Simulation summary

Ba₂ScAlTe₂Se₃ in Cmc2₁ by DFT-HSE06 → theoretical minimum direct band gap 1.66 eV
Ca₂CdSb₂ in Pnma by DFT-HSE06 → theoretical minimum direct band gap 0.79 eV